Simulation summary

| crystal | case | theory | remark | +2/0 trap level above the valence band edge of amorphous Al2O3 [eV] |
|---|---|---|---|---|
| an O vacancy near the interface of amorphous Al2O3 on amorphous SiO2 | 2.6 Å into the amorphous Al2O3 from interface 1 | TASK | one site in one model; includes a wider rearrangement of the stack; a lower structure may be missing; the same calculation in HSE06 missed its lab check | 3.51 |